Simulation summary

formula & symmetry & system & method & remark & result \\
\hline
C2H7N3Se2 & P-1, #2 & - & rVV10 & - & wavenumber of the lowest-lying optical phonon at the Brillouin zone centre (negative if imaginary) 26.24 cm⁻¹ \\
Ni2GeSi & P4/nmm & - & rSCAN & - & density of states within about 0.2 eV of the Fermi energy 0.286 states/eV per atom \\
Sr2GaTe4 & P2_1/m, #11 & - & PET-OMAD-S (machine-learned potential) & - & wavenumber of the lowest-lying optical phonon at the Brillouin zone centre (negative if imaginary) 31.43 cm⁻¹ \\
Cr3Si-type triniobium aluminide & - & at 4.5 GPa & PBEsol+DMFT & - & largest long-lived d-shell local moment in the paramagnetic state 0.164 Bohr magnetons; maximum instantaneous local moment of a d shell 1.740 Bohr magnetons; quasiparticle mass enhancement 1/Z 1.129 \\
MoSe3 & Imma & - & LDA & - & theoretical band gap 0.00 eV \\
B6NP5 & Pmm2, #25 & +3% biaxial strain in the (001) plane, other dimensions held & TASK & - & conduction-band effective mass 0.34 mₑ \\
Co4NiAg3 & R-3m, #166 & - & PET-OMat-S (machine-learned potential) & - & VRH shear modulus G 55.69 GPa; E_VRH 147.6 GPa; C11 235.8 GPa; C12 107.4 GPa; C13 84.52 GPa; C33 244.3 GPa \\
C40H24S2 & P-1, #2 & - & SCC-DFTB+LJ (tight binding) & doubtful & conduction-band effective mass 5.15 mₑ \\